We ran r2SCAN+U on triclinic bismuth tungsten oxide (Bi₁₇W₃O₃₃) (P1, #1) (remark: the magnetic order is undecided) and found that its magnetic moment is 0.0 μB/atom.
We ran r2SCAN+rVV10 on Sb2SiS5 (C2) and found that its magnetic moment is 0.0 μB/atom.
We ran r²SCAN on tetragonal zirconium cobalt silicide (Zr₃Co₄Si₄) (I4/mmm, #139) and found that its magnetic moment is 0.0 μB/atom.
When monoclinic Fe₄AlGeO₈ (Cm, #8) is calculated with r²SCAN, the magnetic moment is 0.0 μB/atom.
When orthorhombic lanthanum tantalum nitride (LaTa₅N₄) (Cmcm, #63) is calculated with r²SCAN, the magnetic moment is 0.0 μB/atom.
We ran r²SCAN on tetragonal AlSbSiO₆ (P4₂nm, #102) and found that its magnetic moment is 0.0 μB/atom.
We ran r2SCAN+rVV10 on triclinic manganese copper zinc phosphide (MnCuZnP₂) (P1, #1) and found that its magnetic moment is 0.0 μB/atom.
When monoclinic indium ruthenium oxide (InRuO₄) (P2₁/c, #14) is calculated with r²SCAN, the magnetic moment is 0.0 μB/atom.
When orthorhombic titanium cobalt hydride (TiCoH₃) (Cmcm, #63) is calculated with r²SCAN, the magnetic moment is 0.0 μB/atom.
When CuGeO3 (Cc) is calculated with r2SCAN+U (remark: the magnetic order is undecided), the magnetic moment is 0.2 μB/atom.
When monoclinic LaCI (C2/m, #12) is calculated with r2SCAN+rVV10, the magnetic moment is 0.0 μB/atom.
We ran r2SCAN+U on orthorhombic CoWBO₆ (Pna2₁, #33) and found that its magnetic moment is 0.0 μB/atom.
We ran r²SCAN on orthorhombic iron aluminum silicide (Fe₃Al₂Si₄) (Cmcm, #63) and found that its magnetic moment is 0.0 μB/atom.
When Bi2Tc2O7 (Fd-3m) is calculated with r2SCAN+rVV10, the magnetic moment is 0.0 μB/atom.
We ran r²SCAN on monoclinic magnesium tantalum oxide (MgTa₂O₅) (P2/c, #13) and found that its magnetic moment is 0.0 μB/atom.
When YMoAlC (I4mm) is calculated with r²SCAN, the magnetic moment is 0.0 μB/atom.
We ran r2SCAN+rVV10 on VAg2As2 (C2/m) (remark: the magnetic order is undecided) and found that its magnetic moment is 0.2 μB/atom.
When orthorhombic Zn₄SiN₄ (Pnma, #62) is calculated with r²SCAN, the magnetic moment is 0.0 μB/atom.
When orthorhombic lutetium oxide (Lu₄O₅) (I2₁2₁2₁, #24) is calculated with r2SCAN+rVV10, the magnetic moment is 0.0 μB/atom.
When monoclinic CrRuSbO₇ (P2₁, #4) is calculated with r2SCAN+U+rVV10, the magnetic moment is 0.0 μB/atom.
When cubic iron cobalt silicide (FeCoSi) (F4̄3m, #216) is calculated with r²SCAN, the magnetic moment is 1.0 μB/atom.
We ran r2SCAN+rVV10 on monoclinic Se₂Br (C2/m, #12) and found that its magnetic moment is 0.0 μB/atom.
We ran r²SCAN on Tm2B31C4 (P-3m1) (remark: 4f moments left out) and found that its magnetic moment is 0.0 μB/atom.
We ran r²SCAN on monoclinic europium platinum titanium telluride (EuPtTiTe₅) (P2₁/m, #11) (remark: the magnetic order is undecided) and found that its magnetic moment is 0.9 μB/atom.